Calculated properties

ordered Cd0.2Zn0.8O (#156), (10-10)-oriented surface
functional: r2SCAN
surface energy: 0.97 J/m2

calcium bismuth scandium oxide Ca2BiScO6 (#14), temperature: 300
functional: Boltzmann equation in the hybrid HSE06
mean lattice thermal conductivity at 300 K by the Boltzmann equation in HSE06: 4.13 W/(m K)
lattice thermal conductivity in its worst direction at 300 K by the Boltzmann equation in HSE06: 3.87 W/(m K)
ratio of the best direction's lattice thermal conductivity to the worst's at 300 K by the Boltzmann equation in HSE06: 1.18
mean width of the phonons, as a share of their frequency, at 300 K by the Boltzmann equation in HSE06: 2.63 %
share of the lattice thermal conductivity that is tunnelling between modes at 300 K by the Boltzmann equation in HSE06: 12.82 %

orthorhombic La2CoO4 (Cmce)
functional: r2SCAN+U
bulk modulus: 135 GPa

Fe2O(PO4) (#15)
functional: r2SCAN+U, with PBEsol+U's ε∞
highest vibration at Γ, with the longitudinal shift: 1095 cm⁻¹
polar coupling factor 1/ε∞ − 1/ε0: 0.0859

dilithium diselenide (#194)
functional: HSE06
theoretical band gap: 1.04 eV

lanthanum titanium oxide La4Ti3O12 (#148)
functional: HSE06
lattice thermal conductivity in its best direction at 300 K by the Boltzmann equation in HSE06: 2.67 W/(m K)

calcium antimonide CaSb (#225)
functional: r2SCAN
formation energy: -0.79 eV/atom

Ca-Y-In compound Ca3YIn4 (#123)
functional: r2SCAN
density: 4.99 g/cm³
energy above competing phases: 4 meV/atom
cohesive energy: 3.09 eV/atom
states at Fermi level: 0.47 per eV per atom